Calculated properties

Crystal  Symmetry  Case  Functional  Strain energy per atom [meV atom⁻¹]  Direction-averaged in-plane stress σip (positive for tension) [GPa]
thortveitite-type Ge2O7Sc2  -  +0.75% (100) biaxial strain  DFT (r2SCAN)  0.886  1.518
Pt3Si3Ti2Zr  #156  +1% (0001) biaxial strain  PET-OMat-S (machine-learned potential)  3.091  2.757